Computed values

We ran DD-RSH-CAM on antisite copper on the strontium sublattice in strontium copper oxide SrCu₂O₂ (I4₁/amd) and found that its transition level above valence band (0/-1) is 1.49 eV, its transition level below conduction band (0/-1) is 2.70 eV, its transition level above valence band (-1/-2) is 3.46 eV, its transition level below conduction band (-1/-2) is 0.73 eV, its transition level above valence band (-2/-3) is 3.73 eV and its transition level below conduction band (-2/-3) is 0.46 eV.

We ran r²SCAN with HSE06 band edges on substitutional aluminum on the silicon site in chalcopyrite beryllium silicon nitride (remark: further charges may be stable) and found that its transition level above valence band (0/-1) is 0.95 eV and its transition level below conduction band (0/-1) is 3.92 eV.

When interstitial Li in V2O5 (Pnma) is calculated with HSE06 (remark: further charges may be stable), the transition level above valence band (+1/0) is 2.98 eV and the transition level below conduction band (+1/0) is 0.58 eV.

We ran HSE06 on a vacancy on the cadmium sublattice in CdInPS (R3m) and found that its transition level above valence band (+2/-1) is 0.22 eV, its transition level below conduction band (+2/-1) is 1.36 eV, its transition level above valence band (-1/-2) is 0.88 eV and its transition level below conduction band (-1/-2) is 0.70 eV.

We ran DD-RSH-CAM on substitutional fluorine on the sulfur site in Si₂Se₃S (Cm) and found that its transition level above valence band (+1/0) is 1.48 eV, its transition level below conduction band (+1/0) is 2.18 eV, its transition level above valence band (0/-1) is 2.53 eV and its transition level below conduction band (0/-1) is 1.14 eV.

When substitutional carbon on the oxygen site next to substitutional carbon on the oxygen site in corundum (aluminum oxide) is calculated with HSE06 (remark: a level of C_O–C_O may be missing), the transition level above valence band (-1/-2) is 5.30 eV and the transition level below conduction band (-1/-2) is 2.81 eV.

We ran HSE06 on antisite antimony on the sulfur sublattice in CdAlSbS (R3m) (remark: further charges may be stable) and found that its transition level above valence band (0/-1) is 0.09 eV and its transition level below conduction band (0/-1) is 0.96 eV.

When Sc on Hf's site next to Y on Hf's site in monoclinic HfO2 (P21/c) is calculated with HSE06 (remark: the host may rearrange around Sc_Hf–Y_Hf(+2); the host may rearrange around Sc_Hf–Y_Hf(+1)), the transition level above valence band (+2/+1) is 0.17 eV and the transition level below conduction band (+2/+1) is 5.52 eV.

When a hydrogen interstitial in PbZrO₃ (PZO) (Pbam) is calculated with HSE06 (remark: further charges may be stable), the transition level above valence band (+1/-1) is 3.10 eV and the transition level below conduction band (+1/-1) is 0.78 eV.

When interstitial H in BaGe2As2 (P42mc) is calculated with r²SCAN+rVV10 with HSE06 band edges, the transition level above valence band (+1/-1) is 0.41 eV and the transition level below conduction band (+1/-1) is 0.28 eV.

We ran DD-RSH-CAM on a vacancy on the hydrogen sublattice in C₆H₇N₃O₃ (P2₁2₁2₁) (site 4a at 0.05 0.38 0.37) and found that its transition level above valence band (+1/0) is 2.87 eV, its transition level below conduction band (+1/0) is 4.97 eV, its transition level above valence band (0/-1) is 5.22 eV and its transition level below conduction band (0/-1) is 2.62 eV.

When a vacancy on the fluorine sublattice in Li₂HfF₆ (lithium hexafluorohafnate) (P3̄1m) is calculated with DD-RSH-CAM (remark: further charges may be stable), the transition level above valence band (+1/0) is 10.59 eV, the transition level below conduction band (+1/0) is 3.53 eV, the transition level above valence band (0/-1) is 11.84 eV and the transition level below conduction band (0/-1) is 2.28 eV.

We ran HSE06 on substitutional fluorine on the oxygen site in rubidium neodymium molybdenum oxide RbNdMo₂O₈ (Pbcn) (site 8d at 0.23 0.41 0.68) (remark: 4f levels left out) and found that its transition level above valence band (+1/0) is 3.83 eV and its transition level below conduction band (+1/0) is 1.30 eV.

When a hydrogen interstitial in cesium lithium mercury telluride CsLiHgTe₂ (I4̄m2) is calculated with r²SCAN+rVV10 with HSE06 band edges, the transition level above valence band (+1/-1) is 1.32 eV and the transition level below conduction band (+1/-1) is 0.18 eV.

We ran r²SCAN with HSE06 band edges on a vacancy on the copper sublattice in potassium copper zirconium selenide KCuZrSe₃ (Cmcm) and found that its transition level above valence band (0/-1) is 0.00 eV and its transition level below conduction band (0/-1) is 1.01 eV.

When a vacancy on the nitrogen sublattice in C₁₀H₁₂CdN₄O₄ (P1̄) (site 2i at 0.23 0.12 0.24) is calculated with r²SCAN+rVV10 with HSE06 band edges, the transition level above valence band (+1/0) is 0.39 eV, the transition level below conduction band (+1/0) is 4.55 eV, the transition level above valence band (0/-1) is 2.52 eV and the transition level below conduction band (0/-1) is 2.42 eV.

We ran r²SCAN with HSE06 band edges on substitutional manganese on the silicon site in HP2-silicon disulfide (site 4e at 0.2 0.13 0.66) (remark: further charges may be stable) and found that its transition level above valence band (0/-1) is 1.75 eV, its transition level below conduction band (0/-1) is 2.12 eV, its transition level above valence band (-1/-2) is 2.87 eV and its transition level below conduction band (-1/-2) is 0.99 eV.

When a vacancy on the fluorine sublattice in barium hafnium fluoride Ba₃HfF₁₀ (Cmcm) (site 8f at 0 0.4 0.04) is calculated with DD-RSH-CAM, the transition level above valence band (+1/0) is 10.32 eV, the transition level below conduction band (+1/0) is 2.24 eV, the transition level above valence band (0/-1) is 11.22 eV and the transition level below conduction band (0/-1) is 1.33 eV.

We ran DD-RSH-CAM on a gallium self-interstitial in Ga₂Te₃ (digallium tritelluride) (Cc) and found that its transition level above valence band (+3/+1) is 0.46 eV and its transition level below conduction band (+3/+1) is 1.03 eV.

When an oxygen self-interstitial in lanthanum zinc platinum oxide La₂ZnPtO₆ (P2₁/c) is calculated with HSE06 (remark: further charges may be stable), the transition level above valence band (0/-2) is 2.33 eV and the transition level below conduction band (0/-2) is 1.01 eV.

We ran DD-RSH-CAM on substitutional nitrogen on the tellurium site in copper cadmium aluminum telluride CuCdAlTe₃ (Cm) (site 2a at 0.15 0 0.88) and found that its transition level above valence band (0/-1) is 0.04 eV and its transition level below conduction band (0/-1) is 1.84 eV.

We ran HSE06 on substitutional platinum on the zirconium site in monoclinic zirconium dioxide (P2₁/c) and found that its transition level above valence band (-2/-4) is 4.57 eV and its transition level below conduction band (-2/-4) is 0.69 eV.

We ran r2SCAN on N on O's site next to Sr on La's site in hexagonal La2O3 (P-3m1) (remark: N_O–Sr_La(+6) may not be converged; the host may rearrange around N_O–Sr_La(+4); N_O–Sr_La(+4) may not be converged) and found that its transition level above valence band (+6/+4) is -0.32 eV.

When substitutional magnesium on the lithium site in Li₃NbO₄ (lithium orthoniobate) (P2/c) (site 2e at 0 0.63 0.25) is calculated with HSE06 (remark: further charges may be stable), the transition level above valence band (+1/-1) is 4.50 eV and the transition level below conduction band (+1/-1) is 0.98 eV.